First-principles data

compound  space group  system  method  remark  result
cubic Hf3N4  I-43d  Pd substituting for Hf, 4.17% Pd  DFT (PBEsol)  doubtful: the moment doesn't fit the electron count, so bands are partly filled on this k-mesh  total magnetic moment per cell 0.718 μ_B; largest local spin magnetic moment μ$_{spin}$ 0.248 μ_B
SiC$_2$N$_4$  Pn-3m, #224  Be dopant on a C site, 1 in 16  DFT (PBEsol)  -  total magnetic moment per cell 2 μ_B; largest local spin magnetic moment μ$_{spin}$ 0.477 μ_B
scheelite-type lutetium vanadate  -  Er dopant on a vanadium site, 1 in 4  DFT (PBEsol)  -  total magnetic moment per cell 5 μ_B; largest local spin magnetic moment μ$_{spin}$ 3.092 μ_B
BaScAsO$_5$  C2/c, #15  neutral Ba vacancy, 32-atom cell  DFT (PBEsol)  -  total magnetic moment per cell 2 μ_B; largest local spin magnetic moment μ$_{spin}$ 0.561 μ_B
In$_7$N$_2$PAs$_4$  Imm2, #44  neutral P self-interstitial, 28-atom cell  r2SCAN meta-GGA  -  total magnetic moment per cell 0.966 μ_B; largest local spin magnetic moment μ$_{spin}$ 0.143 μ_B
hexagonal gallium sesquisulfide  -  Bi dopant on a S site (site 3 of 3), 1 in 18  DFT (PBEsol)  -  total magnetic moment per cell 1 μ_B; largest local spin magnetic moment μ$_{spin}$ 0.262 μ_B
Ca$_3$Mg$_2$Cu$_2$P$_4$  P-3m1, #164  neutral Cu vacancy, 33-atom cell  DFT (PBEsol)  doubtful  total magnetic moment per cell 0.224 μ_B; largest local spin magnetic moment μ$_{spin}$ 0.025 μ_B
ordered In$_{0.75}$Ga$_{0.25}$P$_{0.375}$As$_{0.625}$  P1, #1  neutral As vacancy (site 2 of 5), 32-atom cell  DFT (PBEsol)  doubtful  total magnetic moment per cell 0.206 μ_B; largest local spin magnetic moment μ$_{spin}$ 0.021 μ_B
Sc$_2$MnS$_4$  C2/m, #12  As dopant on a S site (4-fold site), 1 in 16  OFR2  -  total magnetic moment per cell 0.969 μ_B; largest local spin magnetic moment μ$_{spin}$ 4.285 μ_B
KTlI$_2$  R-3m, #166  Cd dopant on a Tl site, 1 in 7  r2SCAN+rVV10  -  total magnetic moment per cell 1 μ_B; largest local spin magnetic moment μ$_{spin}$ 0.528 μ_B
Rb$_2$AgVSe$_4$  Fddd, #70  W dopant on a vanadium site, 1 in 4  DFT (PBEsol)  -  total magnetic moment per cell 1 μ_B; largest local spin magnetic moment μ$_{spin}$ 0.306 μ_B
stannite Cu2HgGeS4  I-42m  Re substituting for Cu, 1 in 8  r2SCAN meta-GGA  doubtful: the moment doesn't fit the electron count, so bands are partly filled on this k-mesh  total magnetic moment per cell 1.186 μ_B; largest local spin magnetic moment μ$_{spin}$ 0.476 μ_B
InGa2AlP4  P3m1  neutral Al vacancy, 32-atom cell  HSE12s  doubtful  total magnetic moment per cell 0.500 μ_B; largest local spin magnetic moment μ$_{spin}$ 0.080 μ_B
Zr$_3$S$_4$Se$_2$  P-3m1, #164  neutral Zr vacancy (next to 6 S), 36-atom cell  r2SCAN meta-GGA  doubtful: the moment doesn't fit the electron count, so bands are partly filled on this k-mesh  total magnetic moment per cell 3 μ_B; largest local spin magnetic moment μ$_{spin}$ 0.442 μ_B
MgO2  Pa-3  Li substituting for Mg, 1 in 16  WC  -  total magnetic moment per cell 0.977 μ_B; largest local spin magnetic moment μ$_{spin}$ 0.075 μ_B
monoclinic hafnium dioxide  -  Y dopant on a Hf site, 12.5% Y  DFT (PBEsol)  doubtful  total magnetic moment per cell 0.186 μ_B; largest local spin magnetic moment μ$_{spin}$ 0.024 μ_B
CsCr$_5$Se$_8$  C2/m, #12  neutral Cr self-interstitial, 28-atom cell  DFT (PBEsol)  doubtful: it relaxed to a cell whose proportions differ from the given one's by over 8%  total magnetic moment per cell 34.66 μ_B; largest local spin magnetic moment μ$_{spin}$ 3.403 μ_B
Be8PO7  Cm  far pair  DFT-LDA  -  total magnetic moment per cell 0.000 μ_B; largest local spin magnetic moment μ$_{spin}$ 0.000 μ_B
ordered Mg$_{0.25}$Zn$_{0.75}$S$_{0.5}$Se$_{0.5}$  P3m1, #156  neutral Zn self-interstitial, 64-atom cell  r2SCAN meta-GGA  -  total magnetic moment per cell 0.000 μ_B; largest local spin magnetic moment μ$_{spin}$ 0.000 μ_B
ordered Cd$_{0.25}$Zn$_{0.75}$S$_{0.75}$Te$_{0.25}$  Cm, #8  P dopant on a S site (site 3 of 3), 1 in 12  r2SCAN+D3(BJ)  doubtful  total magnetic moment per cell 0.333 μ_B; largest local spin magnetic moment μ$_{spin}$ 0.069 μ_B
CaSc$_2$O$_4$ (calcium scandium oxide)  I4$_1$/amd, #141  P dopant on an O site, 1 in 16  DFT-LDA  -  total magnetic moment per cell 1 μ_B; largest local spin magnetic moment μ$_{spin}$ 0.417 μ_B
GeS2  Fdd2  Bi substituting for Ge (site 1 of 2), 1 in 12  N12  -  total magnetic moment per cell 1 μ_B; largest local spin magnetic moment μ$_{spin}$ 0.203 μ_B
UNCl (uranium nitride chloride)  P4/nmm, #129  S dopant on a N site, 1 in 8  HSE06 hybrid DFT  -  total magnetic moment per cell 17 μ_B; largest local spin magnetic moment μ$_{spin}$ 1.740 μ_B
FrPbF$_3$  R3c, #161  Bi dopant on a Pb site, 1 in 6  DFT (PBEsol)  -  total magnetic moment per cell 1 μ_B; largest local spin magnetic moment μ$_{spin}$ 0.348 μ_B
Cs$_2$Al$_2$P$_2$O$_9$  P-1, #2  Zn dopant on an Al site, 1 in 4  r2SCAN+D3(BJ)-ATM  -  total magnetic moment per cell 1 μ_B; largest local spin magnetic moment μ$_{spin}$ 0.270 μ_B
TlGeVCl6  P312  neutral H interstitial, 27-atom cell  WC  -  total magnetic moment per cell 7 μ_B; largest local spin magnetic moment μ$_{spin}$ 2.285 μ_B
NbVI$_6$  P-31m, #162  neutral Li interstitial defect, 24-atom cell  r2SCAN+D3(BJ)  -  total magnetic moment per cell 4.999 μ_B; largest local spin magnetic moment μ$_{spin}$ 2.582 μ_B
beta-Si3N4  P63/m  Cd substituting for Si, 1 in 18  DFT (PBEsol)  doubtful: the moment doesn't fit the electron count, so bands are partly filled on this k-mesh  total magnetic moment per cell 1.553 μ_B; largest local spin magnetic moment μ$_{spin}$ 0.316 μ_B
SrAl$_4$O$_7$ (strontium dialuminate)  C2/c, #15  vanadium dopant on a Sr site, 1 in 4  r2SCAN+rVV10  -  total magnetic moment per cell 3 μ_B; largest local spin magnetic moment μ$_{spin}$ 2.519 μ_B
GeO$_2$ (germanium oxide)  I4/m, #87  vanadium dopant on a Ge site, 12.5% V  r2SCAN+D3(BJ)  -  total magnetic moment per cell 1 μ_B; largest local spin magnetic moment μ$_{spin}$ 0.841 μ_B
NaNiAsO4  R-3  N substituting for O (3-fold site), 1 in 24  EV93  -  total magnetic moment per cell 10.99 μ_B; largest local spin magnetic moment μ$_{spin}$ 1.617 μ_B
ordered Mg$_{0.25}$Cd$_{0.5}$Hg$_{0.25}$Te  I-42m, #121  Ga dopant on a Hg site, 1 in 4  r2SCAN50  doubtful  total magnetic moment per cell 1 μ_B